DFT results

When BiMn3(IO3)(SeO3)7 (P1) is calculated with HSE06, the cell volume per atom is 15.7 A^3/atom.
We ran PBEsol on tetragonal Sr15Ti16N32 (#99) and found that its heat of formation is -1.42 eV atom⁻¹.
When hexagonal CsHf2Te3 (#187) is calculated with r2SCAN, the magnetic moment is 0.00 μB/atom.
We ran HSE06 on SrIn2S4 (Pnma) and found that its calculated energy gap is 2.39 eV.
We ran r2SCAN on monoclinic CaSbBO5 (#15) and found that its calculated Eg (direct) is 3.71 eV.
We ran r2SCAN on rhombohedral Ac2MgGeO6 (#148) and found that its cell volume per atom is 12.3 A^3/atom.
When tetragonal CaScSb (#129) is calculated with r2SCAN+rVV10 (remark: the magnetic order is undecided), the largest local moment is 0.42 Bohr magnetons, the μ0M is 0.00 T, the unsigned degree of spin polarisation at EF is 0.00 % and the magnetic energy difference ΔE = E_other − EFM (lowest-energy other order) is -1.7 meV per magnetic atom.
We ran r2SCAN on orthorhombic lithium borocarbide (#64) and found that its calculated energy gap is 0.00 eV.
We ran DD-r2SCANH with spin-orbit coupling on Ge3SiO8 (P21/c) and found that its calculated energy gap is 5.85 eV.
We ran r2SCAN+rVV10 on NaPaO3 (R3c) and found that its bulk elastic modulus is 103 GPa.
We ran r2SCAN on a CsGaS2-mC16(010) slab and found that its surface formation energy is 0.11 J/m².
We ran r2SCAN+rVV10 on an orthorhombic CuAsS2(013) slab (#62) and found that its surface formation energy is 0.39 J/m².
When Ba3NdInO6 (R-3c) is calculated with HSE06, the heat of formation is -2.48 eV atom⁻¹.
We ran r2SCAN on Sr2Ca2Ni13 (R-3m) (remark: the magnetic order is undecided) and found that its magnetic moment is 0.00 μB/atom.
When TiAl2Ge (Pmma) is calculated with r2SCAN, the heat of formation is -0.27 eV atom⁻¹.
When orthorhombic Ti7Sn16TeO48 (#69) is calculated with HSE06, the heat of formation is -2.04 eV atom⁻¹.
When a neutral vacancy on the C sublattice (VC) in rhombohedral ScTaC2 (#166) (in the carbon-rich limit) is calculated with r2SCAN, the defect formation enthalpy ΔHf is 0.62 eV.
We ran r2SCAN on the (100) surface of Hf3ZrN4 (Pm-3m) and found that its surface formation energy is 1.65 J/m².
When DyTm3O6 (Ia-3) is calculated with r2SCAN, the heat of formation is -3.98 eV atom⁻¹.
We ran r2SCAN+rVV10 on monoclinic TlGd4Al3Nb2O16 (#14) and found that its D_calc is 7.25 g/cm³, its energy relative to competing phases is 27 meV/atom and its cohesive energy per atom is 6.80 eV atom⁻¹.
When the (42-3) surface of Mg2Cd5Zn2S9 (C2) is calculated with r2SCAN+rVV10, the surface formation energy is 0.65 J/m².
When orthorhombic NaCaCuSi (#31) is calculated with r2SCAN, the cell volume per atom is 24.1 A^3/atom.
When rhombohedral Cs2Ba2SrO4 (#166) is calculated with r2SCAN+rVV10, the cell volume per atom is 23.2 A^3/atom.
We ran HSE06 on orthorhombic K2Zn13Te14 (#35) and found that its calculated energy gap is 0.00 eV.